Task: estimate the r2SCAN+rVV10 result for Ag1 Ba1 S1 Te2 Y1 (space group Cmcm, no. 63) (at 600 K).
Answer: third-order force as a percentage of the second-order force for classical thermal displacements 29, four-phonon scattering as a percentage of all scattering of heat-carrying phonons 15 and coherence contribution to lattice thermal conductivity in percent 15